{"formula": "orthorhombic VMnRhIr", "sg": "Pmmm", "xc": "r2SCAN", "d ln M/d ln V": 1.65, "B [GPa]": 207}
{"formula": "NbNi2Zn", "sg": "Pmmn", "xc": "r2SCAN", "enthalpy of formation [eV/atom]": -0.23}